| formula | case | functional | remark | E<sub>TS</sub>(covered) − E<sub>TS</sub>(clean), both relative to the gas phase [eV] |
|---|---|---|---|---|
| reaction Rh(acac)(cod)* → Rh(cyclo[CH2CH2CHCHCH2CHCHCH])(acac)* + H* on Rh(111) precovered with 11.4 Al per nm² | 1.57 nm² cell, acac: acetylacetonate, cod: 1,5-cyclooctadiene | rev-vdW-DF2 | this method missed its lab check on clean surfaces' barriers; the layer has a lower arrangement that the search missed; the search may have missed a lower arrangement of the layer; it binds differently on the clean surface | -0.78 |
| reaction MoO2(acac)2* → MoO2(CH3C(O)CHC(CH2)O)(acac)* + H* on Mo(321) precovered with 1.2 acac per nm² | 1.67 nm² cell, acac: acetylacetonate | optB88-vdW//rev-vdW-DF2 | the same calculation in rev-vdW-DF2 missed its lab check on clean surfaces' barriers; the clean surface was searched harder than the layer; it binds differently on the clean surface | 0.79 |
| reaction Ni(dmap)2* → Ni(CH3N(CH3)CH2C(CH3)O)(dmap)* + H* on Ni/Si-terminated NiSi(111) precovered with 3.9 I per nm² | 1.54 nm² cell, dmap: 1-dimethylamino-2-propoxide | rev-vdW-DF2 | this method missed its lab check on clean surfaces' barriers; the saddle has no imaginary mode on a rigid slab; the clean surface was searched harder than the layer | 1.19 |
| reaction Ir(C2H4)2(Cp)* → Ir(C2H4)(Cp)* + C2H4* on Ir(111) precovered with 3.7 NH per nm² | slab cell with a surface area of 1.61 nm² | RPBE//rev-vdW-DF2 | the layer has a lower arrangement that the search missed; the search may have missed a lower arrangement of the layer; a lower path, on which other bonds change too, may exist; DFT didn't follow the whole path; it binds differently on the clean surface; the clean surface's value is doubtful | 0.75 |
| reaction Ru(C6H6)(tmm)* → Ru(cyclo[CCHCHCHCHCH])(tmm)* + H* on Ru(0001) precovered with 7.5 NH per nm² | 1.59 nm² cell, tmm: trimethylenemethane | RPBE//rev-vdW-DF2 | the layer has a lower arrangement that the search missed; the barrier may be too high, as the path starts above the reactants' lowest state | 0.78 |